Q: What does rev-vdW-DF2 give for the reaction SiClI3* → SiI3* + Cl* on Si-terminated hexagonal MoSi2(10-11) (remark: the surface itself rearranges)?
A: The Cl-Si distance in the transition state (breaking bond) is 2.52 Å, the magnitude of the transition state's imaginary frequency (rigid slab) is 29 cm-1, the net Bader charge on the adsorbate in the transition state is -0.50 e and the zero-point correction to the forward barrier is -0.04 eV.